{"compound": "Sc8GeTe4Se3", "space_group": "R-3m", "method": "r²SCAN", "closest Sc–Ge contact distance [angstrom]": 2.66, "closest Sc–Se contact distance [angstrom]": 2.71, "closest Sc–Te contact distance [angstrom]": 2.96}